Calculated properties

We ran LAK on NaCaAgO2 in I4mm and found that its net moment is 0.00 μB per atom.
We ran r2SCAN+D4 on (NO2)(ClF2) in P2/m and found that its net moment is 0.00 μB per atom.
When AgCd2TaF6 in P-31m is calculated with r2SCAN+rVV10, the net moment is 0.00 μB per atom.
We ran r2SCAN on Rb3TlF6 in P2_1/c and found that its net moment is 0.00 μB per atom.
When Tc2Be in I4/mcm is calculated with r2SCAN, the net moment is 0.00 μB per atom.
We ran r2SCAN on Lu3AlN in Pm-3m and found that its net moment is 0.00 μB per atom.
When CdZnGe2O6 in R3 is calculated with HSE06, the net moment is 0.00 μB per atom.
When Ti2Ag2Al in I4/mmm is calculated with PBEsol, the net moment is 0.00 μB per atom.
When Hf2Ir2GeTe in P-4m2 is calculated with PBE, the net moment is 0.00 μB per atom.
We ran HSE06+D3 on indium(I) bromide (InBr) in P2_13 and found that its net moment is 0.00 μB per atom.
When 3R-copper indium oxide is calculated with vdW-DF-cx, the net moment is 0.00 μB per atom.
When demicheleite-(I) (bismuth sulfoiodide) in Pnma is calculated with r2SCAN+rVV10, the net moment is 0.00 μB per atom.
We ran r2SCAN+rVV10 on K2TiNiH6 in P4/mmm (remark: the magnetic order is undecided) and found that its net moment is 0.11 μB per atom.
When MgRhSn in F-43m is calculated with r2SCAN, the net moment is 0.00 μB per atom.
When Pd2HgP2S2 in P21/c is calculated with r2SCAN+rVV10, the net moment is 0.00 μB per atom.
We ran HSE06 on LaBiAl2O6 in R3 and found that its net moment is 0.00 μB per atom.
When PdGaO2 in R-3m is calculated with r2SCAN, the net moment is 0.00 μB per atom.
When RbTaO3 in Amm2 is calculated with r2SCAN, the net moment is 0.00 μB per atom.
We ran r2SCAN on Rb2Pb2Si4O11 in C2 and found that its net moment is 0.00 μB per atom.
When SrPbF5 in Cmcm is calculated with r2SCAN, the net moment is 0.00 μB per atom.
We ran r2SCAN+rVV10 on Mg3Ga4Se4S5 in P-3m1 and found that its net moment is 0.00 μB per atom.
When Y2BiPo in R-3m is calculated with r2SCAN+rVV10, the net moment is 0.00 μB per atom.
When cesium metaarsenite (CsAsO2) in C2/c is calculated with r2SCAN+rVV10, the net moment is 0.00 μB per atom.
When KSi4(SeH)3Se7 in P-1 is calculated with r2SCAN+rVV10, the net moment is 0.00 μB per atom.
When Rb4BrF3 in R-3m is calculated with r2SCAN, the net moment is 0.00 μB per atom.
We ran r2SCAN on ZnTi3N2 in P63/mmc and found that its net moment is 0.00 μB per atom.
When Li4O(O2) in C2/m is calculated with r2SCAN, the net moment is 0.00 μB per atom.
When sinhalite (MgAlBO4) is calculated with HSE06, the net moment is 0.00 μB per atom.
We ran r2SCAN on LaZnSb2 in P4/nmm and found that its net moment is 0.00 μB per atom.
We ran r2SCAN on KNaLiP in P-3m1 and found that its net moment is 0.00 μB per atom.
We ran r2SCAN+rVV10 on Cs3ZnI5 in I4/mcm and found that its net moment is 0.00 μB per atom.
We ran r2SCAN+rVV10 on CaIr2B2 in Fddd and found that its net moment is 0.00 μB per atom.